Computed values

HSE06 predicts that the Si_C defect in Ta2CN (space group P-6m2) (1-in-8 replacement) has a substitutional energy of 3.62 eV.
PBEsol predicts that the Mn_Ti defect (site 2 of 3) in Ti5Ru6Zn (space group C2/m) (1-in-10 replacement) has a substitutional energy of 1.67 eV.
PBEsol gives the Al_In defect in WIr2In (space group P4/mmm) (1-in-8 replacement) a substitutional energy of -1.09 eV.
HSE06 gives the F_O defect (2-fold site) in α-sodium metavanadate (space group C2/c) (1-in-24 replacement) a substitutional energy of 0.17 eV.
LDA gives the Sn_Zn defect in Mg3Y3AgCuZn (space group P3) (1-in-6 replacement) (remark: doubtful: it includes the strain energy of another functional's geometry) a substitutional energy of -1.19 eV.
MACE-MPA-0 (machine-learned potential) gives the S_P defect in Ga6N3P2As (space group C222) (1-in-4 replacement) a substitutional energy of -0.48 eV.
SevenNet-0 (machine-learned potential) gives the Mg_Zn defect in LaZnNiGe2 (space group I-4m2) (1-in-5 replacement) a substitutional energy of -0.12 eV.
r²SCAN gives the As_Ge defect in GaGe2Bi (space group I-42d) (1-in-16 replacement) a substitutional energy of -0.07 eV.
GAM predicts that In substituting for Zn (site 1 of 3) in Hg2Zn3Se3Te2 (space group Cm) (1 in 9) (remark: doubtful: it includes the strain energy of another functional's geometry) has a substitutional energy of 0.61 eV.
OFR2 gives Mn substituting for Co in CoPdP (space group P4/nmm) (1 in 8) (remark: doubtful: it includes the strain energy of another functional's geometry) a substitutional energy of 0.37 eV.
r²SCAN+D3(BJ) gives the Zn_Se defect in beta-indium monoselenide (space group P6_3/mmc) (1-in-16 replacement) (remark: doubtful) a substitutional energy of 3.22 eV.
AM05 gives the Pt_Ga defect in gallium antimonide (1-in-16 replacement) (remark: doubtful: it includes the strain energy of another functional's geometry) a substitutional energy of 0.42 eV.
LDA gives Cd substituting for In (site 1 of 2) in In4BSb5 (space group Cm) (1 in 12) (remark: doubtful: it includes the strain energy of another functional's geometry) a substitutional energy of 0.38 eV.
PBEsol predicts that Li substituting for Ga in Sc2ZnGa (space group P4/mmm) (1 in 8) has a substitutional energy of 1.42 eV.
TM predicts that the Ca_In defect in delafossite silver indium oxide (1-in-7 replacement) (remark: doubtful: it includes the strain energy of another functional's geometry) has a substitutional energy of -1.47 eV.
HSE06 gives P substituting for Se in a sheet of TeSe2 (1 in 24) (remark: doubtful: it includes the strain energy of another functional's geometry) a substitutional energy of 1.06 eV.
r²SCAN+SOC predicts that the Sn_Al defect (next to 4 Al and 8 Pt) in Pt4CuAl3 (space group C2/m) (1-in-12 replacement) (remark: doubtful: it includes the strain energy of another functional's geometry) has a substitutional energy of 2.63 eV.
LDA predicts that the Ag_Al defect in NbRu2Al (space group Fm-3m) (1-in-8 replacement) has a substitutional energy of 3.12 eV.
r²SCAN+D3(BJ) gives the Ge_In defect (site 2 of 2) in In2GaAl3P6 (space group Pm) (1-in-4 replacement) a substitutional energy of 1.39 eV.
rVV10 gives the Mn_Sn defect in 2H-tin disulfide (space group P-3m1) (1-in-9 replacement) a substitutional energy of -0.22 eV.
LDA gives Sb substituting for S (next to 1 Hf and 2 Zr) in HfZr3S4Se4 (space group P3) (1 in 12) (remark: doubtful: it includes the strain energy of another functional's geometry) a substitutional energy of 3.06 eV.
WC predicts that Au substituting for Pb (site 2 of 2) in Pb2ZrTiO6 (space group R3m) (1 in 8) (remark: doubtful: it includes the strain energy of another functional's geometry) has a substitutional energy of 4.15 eV.
r²SCAN+D3(BJ)-ATM gives the Po_S defect in Mg2OS (space group Pmmn) (1-in-8 replacement) a substitutional energy of 3.27 eV.
PBEsol gives the Cd_Zn defect in ZnBi2MnO6 (space group R3) (1-in-4 replacement) a substitutional energy of 1.11 eV.
PBEsol predicts that the Mn_Mg defect (4-fold site) in Mg9Si5 (space group P6_3/m) (1-in-18 replacement) has a substitutional energy of 0.75 eV.
PET-OMat-S (machine-learned potential) gives the S_Se defect in Nb5Se4 (space group I4/m) (1-in-12 replacement) a substitutional energy of -0.45 eV.
r²SCAN gives Pd substituting for Cu (site 1 of 3) in AgCu3Al6 (space group P3m1) (1 in 12) (remark: doubtful) a substitutional energy of -1.75 eV.
MS-PBEl gives Zr substituting for Nb in NbVGe2Sb2 (space group P4mm) (1 in 4) (remark: doubtful: it includes the strain energy of another functional's geometry) a substitutional energy of -0.61 eV.
PBEsol predicts that Te substituting for As (site 1 of 4) in GaAl4NAs4 (space group Cm) (1 in 20) has a substitutional energy of 0.62 eV.
PBEsol predicts that the Sb_S defect (next to 2 Ac, 1 La and 3 Rb) in Rb2AcLaS4 (space group P2/m) (1-in-16 replacement) has a substitutional energy of 3.88 eV.
r²SCAN+rVV10 predicts that the Zn_Cd defect (site 4 of 7) in Cd7Se2Te5 (space group R3m) (1-in-21 replacement) (remark: doubtful: it includes the strain energy of another functional's geometry) has a substitutional energy of 0.18 eV.
PET-OMAD-S (machine-learned potential) predicts that the Ti_Ca defect in CaPd6Bi (space group P4/mmm) (1-in-4 replacement) has a substitutional energy of -0.78 eV.